Calculated properties

## C3H8ClNO4 (space group P21/c), at 3 GPa
HSE06+D3 results
theoretical smallest direct gap: 8.455 eV

## Ba3Te2O9 (space group R-3m, no. 166)
evGW@r2SCAN results
theoretical smallest direct gap: 2.315 eV

## LaGaN2 (space group P3121, no. 152), -3.6% [0001] uniaxial strain
DD-r2SCANH results
theoretical smallest direct gap: 4.226 eV

## MgBe4SSe4 (space group R3m, no. 160)
DD-r2SCANH results
theoretical smallest direct gap: 4.467 eV

## PtS2 (space group P-3m1, no. 164), at the lattice parameters of NiS2
HSE06+D3(BJ) results
remark: doubtful
theoretical smallest direct gap: 1.057 eV

## FeO4 (space group C2/c, no. 15), under 1.5 GPa
ωB97X results
theoretical smallest direct gap: 6.662 eV
median energy of the optical transitions: 9.376 eV

## C3H9IGe (space group P21/m, no. 11), at the lattice parameters of C3H9ISn
HSE06+D3(BJ) results
theoretical smallest direct gap: 5.163 eV

## SO2 (space group Aea2, no. 41), under 0.5 GPa
DD-PBE0 results
theoretical smallest direct gap: 7.550 eV

## CaS2C2O6Cl6 (space group R-3, no. 148)
SOGGA results
theoretical smallest direct gap: 4.688 eV

## Ba2PH (space group P4/nmm, no. 129), at the lattice parameters of Ba2AsH
r2SCANh results
theoretical smallest direct gap: 1.530 eV

## YBO2Se (space group Cmc21), +2.4% uniaxial strain along [010], other dimensions held
B1WC results
theoretical smallest direct gap: 3.870 eV

## YAlCl6 (space group C2)
HSE06+D3 results
theoretical smallest direct gap: 6.051 eV